Simulation summary

r2SCAN predicts that a substitutional technetium impurity at the hafnium site in m-hafnium oxide (total magnetization (μB): 1 for q = -2, 0 for q = -3) (remark: one charge is never the lowest (negative U); a lower electronic state was found; the carrier changes its orbital on the way; one vibration describes it poorly; such barriers missed their lab check, and real ones can be far lower) has an electron capture barrier Eb (classical, CCD, initial charge state q = -2) of 0.35 eV and a Marcus-theory energy barrier to electron capture, initial charge -2 of 0.21 eV.
HISS predicts that Nb on Si's site in beta-Si3N4 (space group P63/m) (net spin 1 μB at charge -2 and 0 μB at charge -3) (remark: one charge is never the lowest (negative U); one vibration describes it poorly; the carrier changes its orbital on the way; such barriers missed their lab check, and real ones can be far lower) has an electron capture barrier Eb (classical, CCD, initial charge state q = -2) of 0.78 eV.
DD-r²SCAN gives Cuᵢ in diamond cubic Si (spin-polarized, total moment 0 μB at charge state +1 and 1 μB at charge state 0) (remark: from an extrapolated curve; such barriers missed their lab check, and real ones can be far lower) an electron capture barrier Eb (classical, CCD, initial charge state q = +1) of 1.41 eV.
DD-r²SCAN predicts that Ir_Ga in wurtzite GaN (space group No. 186) (spin-polarized, total moment 2 μB at charge state 0 and 3 μB at charge state -1) (remark: from an extrapolated curve; such barriers missed their lab check, and real ones can be far lower) has a classical hole capture barrier at charge -1 from the configuration coordinate diagram of 1.65 eV.